Within rev-vdW-DF2, the band of the Hf-O stretch of O bonded to Hf and Mo (mixed with the Mo-O stretch of O bonded to three Hf and Mo; Hf-O stretch of O bonded to two Hf and Mo; one mode per cell) at the reacting site after the step MoO2Cl2 → MoO2Cl* + Cl* on (-111)-oriented monoclinic HfO2 with a bare surface (cell area 1.3 nm²) (remark: not checked against measurements; the product may have lower forms) is found to have an IR band intensity per simulation cell (electric field along the surface normal) of 27 km/mol.
Within HSE06 on r²SCAN geometries, an O atom (bonded to 1 Ga and 2 Zn; 3.51 Å from the defect) at an O vacancy with one H 4.0 Å away (charge -1; as H on metal; the missing O was bonded to 1 Ga and 2 Zn; the metals nearest to the vacant site are Zn at 1.4 Å, Zn at 1.7 Å, Ga at 2.1 Å, Ga at 3.1 Å and Zn at 3.2 Å) in a-Ga-Zn-O (cation ratio Ga:Zn = 1:2) (remark: such values missed their lab check; a learned potential made the glass; metals trap two of the electrons, and in HSE06 such forms are almost never as stable as charge +1) is found to have a ¹⁷O QCC (C_Q) of 5.01 MHz.
gaseous GaMe(SH) (name: methyl(sulfanyl)gallium) was studied in binary-encounter-Bethe (BEB) theory on G0W0 levels//ωB97X-D3(BJ) (remark: not checked against measurements), where its position of the maximum in the electron ionisation cross-section equals 64 eV.
a slab model of the orthorhombic Pca21 Hf0.5Zr0.5O2 (011) surface (free-standing, 8 cation layers) (clean slab, biaxial strain of -3%, polar axis along c, alternating Hf/Zr layers) was studied in one-shot HSE06 on r²SCAN+rVV10 orbitals and geometries (remark: this method missed its lab check; it may have no barrier to the lower form; only metastable; the k-mesh can miss a band edge), where its E_vac − E_VBM(bulk) at the positive polar surface equals 7.27 eV and its ionisation energy from the bulk band edge (polarisation's negative face) equals 8.72 eV.
Within LAK on r²SCAN geometries, a Zn atom (neighbours O at 2.05, 2.09, 2.09 and 2.21 Å; H at 1.89 Å; nearest metal Ga at 2.90 Å; 1.7 Å from the defect) at an O vacancy holding one H (charge 0; as H on metal; the missing O was bonded to 1 Ga and 2 Zn; nearest metals Zn at 1.7 Å, Ga at 1.8 Å, Zn at 2.1 Å, Zn at 3.1 Å and Zn at 3.2 Å) in amorphous mixed oxide of indium, gallium and zinc in the atomic proportions 1:1:4 (remark: a learned potential made the glass; it may ionize in a larger cell; this form is never the stable one in HSE06) is found to have a spin-up minus spin-down s-electron count in the atomic PAW sphere of 0.004 electrons, a p-orbital spin population in the atom's PAW sphere of 0.011 electrons and an on-site d spin population (PAW sphere) of 0.018 electrons.
fcc Cu Σ9 (114)[1-10] symmetrical tilt grain boundary with Zn impurity (one impurity atom per 1.08 nm²) was studied in DFT (r2SCAN) (remark: only its sign was checked against measurements), where its solute-induced change in the work of separation per solute atom in the Rice-Wang model, lowest-energy site on either fracture surface (negative = embrittling) equals -0.22 eV and its ΔW_sep (solute at its lowest-energy fracture-surface site) equals -0.03 J m-2.
Within ωB97M-V/C-PCM//B3LYP-D4, the Si–O bond-breaking reaction of the OH⁻ anion with the zirconium silicate cluster SiF3-OZr(OH)3 in water (microsolvated by 3 extra waters, 1 mol/L etchant, associative route, not the most favorable path found) (remark: this method missed its lab check; the metal has fewer neighbors than in many solids, so may react far more easily than its film; the metal may hold too few waters; forms with a further bridge, which can be much lower, were left out) is found to have a Gibbs energy of activation at 25 °C taken as the largest increase from the reactants or any preceding minimum of 67.3 kJ mol⁻¹.
An O atom (bonded to 2 Ga and 1 Zn; 2.92 Å from the defect) at an O vacancy (charge 0; the missing O was bonded to 3 Ga; nearest metals Ga at 1.5 Å, Ga at 1.9 Å, Ga at 2.1 Å, Zn at 3.2 Å and Zn at 3.6 Å) in amorphous Ga-Zn oxide (Ga:Zn = 1:1) was studied in DFT (r2SCAN) (remark: such values missed their lab check; a learned potential made the glass; includes a lasting rearrangement of the glass), where its ¹⁷O QCC (C_Q) equals 5.31 MHz and its η_Q equals 0.52.
An O atom (bonded to 1 In and 2 Ga; 2.85 Å from the defect) at interstitial H (charge -1; as H on metal; nearest metals Ga at 1.5 Å, Ga at 2.8 Å, Ga at 3.0 Å, Ga at 3.3 Å and In at 3.4 Å) in a-In-Ga-O (cation ratio In:Ga = 1:2) was studied in DFT (r2SCAN) (remark: not checked against measurements; a learned potential made the glass; usually not the lowest form at this charge; without the cell's charged background, about 0.2 eV higher per unit of positive charge; with the core hole its sign may differ), where its initial-state O 1s binding energy relative to the average for oxygen in the defect-free film equals 0.08 eV and its initial-state ΔBE(O 1s) vs. the same atom without the defect equals -0.09 eV.
the gas-phase reaction Rh(C5Me5)(cod) → Rh(cod) + C5Me5 (cod: 1,5-cyclooctadiene) was studied in a collision-limit estimate on ωB97M-V//PBE0-D3(BJ) (remark: not checked against measurements), where its upper limit of log10 k∞ (k∞ in s⁻¹) at 200 °C equals -21.8, its upper limit of log10 k∞ (k∞ in s⁻¹) at 300 °C equals -14.4 and its upper limit of log10 k∞ (k∞ in s⁻¹) at 400 °C equals -9.2.
Within r²SCAN+rVV10 on rescaled rev-vdW-DF2 geometries, inward diffusion of F at the W(110) surface (the most weakly bound atom of an adsorbed layer of 10.5 F atoms/nm² (6 per cell), with the others left on the surface, from its most stable site up to 2.15 Å deep to that 2.15 to 4.3 Å deep) (remark: not checked against measurements; the saddle leads to a state with another adatom moved; not the effective barrier, as the route passes a lower minimum that would trap the atom) is found to have a transition-state energy relative to the initial state, excluding zero-point energy of 1.99 eV.
Lanthanum replacing zirconium paired with lanthanum replacing zirconium in monoclinic ZrO2 (charge -1, spin 1/2, about C1 symmetry, nucleus: Zr with 7 O at 2.05 to 2.27 Å, 2.18 Å from the atom with the most spin) was studied in PBEsol on HSE06 geometries (remark: this charge is never the stable one; the isotropic part lacks core polarization), where its ⁹¹Zr anisotropic hyperfine coupling constant b (A∥ = a + 2b) equals 0.47 MHz.